TiNbSi (space group Fmmm) (ion: Si, by: vacancy, directions: 1) was studied in a search for hops corrected in HSE06 (with a learned potential, which alone relaxed some or all structures), where its migration barrier for Si by vacancies along the easiest path, by HSE06 equals 1.46 eV.